Computed values

| Formula | Space group | System | Functional | Density of states within about 0.4 eV of the Fermi level [states/eV per atom] |
|---|---|---|---|---|
| Ir3La2Si4Ti | P-4m2, No. 115 | neutral hydrogen at an interstitial site, 30-atom supercell | r2SCAN | 0.580 |
| Mo3Se2Te6Ti | P3m1, No. 156 | neutral vacant selenium site (next to 3 Mo), 36-atom supercell | r2SCAN+rVV10 | 0.346 |